Computed values

| crystal | space group | method | pressure derivative of the highest zone-centre vibrational frequency [cm⁻¹ per GPa] | Grüneisen parameter γ of the highest Γ-point mode | pressure-induced shift rate of the highest-frequency Raman peak [cm⁻¹ per GPa] | lowest mode Grüneisen parameter among Γ-point phonons above 50 cm⁻¹ | bulk modulus K under hydrostatic loading [GPa] | maximum zone-center phonon frequency without the nonanalytic correction [cm-1] |
|---|---|---|---|---|---|---|---|---|
| KZnP | P6<sub>3</sub>/mmc | DFT-r2SCAN | 9.82 | 1.13 | 9.82 | 0.52 | 37 | 323 |